| formula | symmetry | lab value | method | result |
|---|---|---|---|---|
| rhombohedral Sb2TeSe2 | R3m | - | r²SCAN | density 5.82 g/cc; decomposition energy (negative if stable) 13 meV/atom; cohesive energy 2.71 eV/atom |
| monoclinic TiV2O7 | P21/c | - | r²SCAN+U | density 2.46 g/cc; decomposition energy (negative if stable) 22 meV/atom |
| MoO3 | I4/m | MoO3 (Pnma): density = 4.7 g/cm³ (298 K) | r²SCAN+U | density 4.52 g/cc; decomposition energy (negative if stable) 59 meV/atom |
| rhombohedral Sc3Mg10N2 | R-3m | - | r²SCAN | density 2.27 g/cc; decomposition energy (negative if stable) 5 meV/atom; cohesive energy 3.17 eV/atom; N(EF) 0.43 per eV per atom |
| rhombohedral AlO(OH) | R3m | AlO(OH) (diaspore, α, Pnma): density = 3400 kg/m³ (298 K) | PBEsol | density 3.19 g/cc; decomposition energy (negative if stable) 9 meV/atom |
| hexagonal WSeS | P-6m2 | - | r²SCAN+rVV10 | density 8.44 g/cc; decomposition energy (negative if stable) 13 meV/atom; cohesive energy 5.48 eV/atom |
| monoclinic TiVO3 | C2/m | - | r²SCAN+U | density 4.47 g/cc; decomposition energy (negative if stable) 40 meV/atom |
| rhombohedral TlBiTe2 | R-3m | density = 8.15 g/cm³ (X-ray density) | r²SCAN+rVV10 | density 8.00 g/cc; decomposition energy (negative if stable) -34 meV/atom; cohesive energy 2.82 eV/atom |
| Na2Ba6Pd | Fm-3m | - | optB86b-vdW | density 3.47 g/cc; decomposition energy (negative if stable) 36 meV/atom; N(EF) 0.95 per eV per atom |
| monoclinic Y2Ti3O9 | P21/c | - | r²SCAN | density 4.73 g/cc; decomposition energy (negative if stable) 73 meV/atom; cohesive energy 6.93 eV/atom |
| Ti4Os3 | R-3 | - | r²SCAN | density 12.16 g/cc; decomposition energy (negative if stable) 10 meV/atom; cohesive energy 6.85 eV/atom; N(EF) 0.33 per eV per atom |
| monoclinic HfTiNb4S18 | Pm | - | vdW-DF-cx | density 4.54 g/cc; decomposition energy (negative if stable) 25 meV/atom; N(EF) 0.23 per eV per atom |
| cubic NdIrTe | F-43m | - | r²SCAN+rVV10 | density 10.52 g/cc; decomposition energy (negative if stable) 285 meV/atom |
| 1T-TaSe2 | - | density = 8.569 g/cm³ (1T) | optB86b-vdW | density 8.60 g/cc; decomposition energy (negative if stable) 19 meV/atom; N(EF) 0.52 per eV per atom |
| cubic Ni3Sn | Fm-3m | - | r²SCAN | density 9.71 g/cc; decomposition energy (negative if stable) 56 meV/atom; cohesive energy 4.38 eV/atom; N(EF) 0.65 per eV per atom |
| CaGd2ThAs4 | R-3m | - | r²SCAN+rVV10 | density 6.98 g/cc; decomposition energy (negative if stable) 55 meV/atom |
| tetragonal Mg2Ta3In3Bi7 | P4/nmm | - | r²SCAN | density 9.16 g/cc; decomposition energy (negative if stable) 92 meV/atom; cohesive energy 3.38 eV/atom; N(EF) 0.41 per eV per atom |
| Ca2InGa2GeSi2O12F | P21/m | - | r²SCAN | density 4.52 g/cc; decomposition energy (negative if stable) 34 meV/atom; cohesive energy 5.53 eV/atom |
| monoclinic Na4NiO3 | P21/c | - | r²SCAN+U | density 2.95 g/cc; decomposition energy (negative if stable) 93 meV/atom |
| trigonal KY2S3 | P-3m1 | - | r²SCAN | density 3.60 g/cc; decomposition energy (negative if stable) 10 meV/atom; cohesive energy 5.20 eV/atom; N(EF) 0.24 per eV per atom |
| trigonal Zr2CCl2 | P-3m1 | - | r²SCAN+D4 | density 4.75 g/cc; decomposition energy (negative if stable) -123 meV/atom; N(EF) 0.28 per eV per atom |
| Ba3Y4O9 | R-3c | - | r²SCAN | density 5.56 g/cc; decomposition energy (negative if stable) -3 meV/atom; cohesive energy 6.49 eV/atom |
| olivine-type Mn2SiS4 | Pnma | Mn2SiS4 (phase not stated): density = 3.17 g/cm³ (orthorhombic, X-ray density) | r²SCAN | density 3.21 g/cc; decomposition energy (negative if stable) -5 meV/atom; cohesive energy 4.25 eV/atom |
| mitrofanovite Pt3Te4 | - | - | optB86b-vdW | density 10.92 g/cc; decomposition energy (negative if stable) -6 meV/atom; N(EF) 0.31 per eV per atom |